r2SCAN+U+rVV10 predicts that Cl6Li2MnTl in P-1 has an opposite-spin valence band edge below the VBM of 0.62 eV and a CBM offset between the two spin channels of 2.69 eV.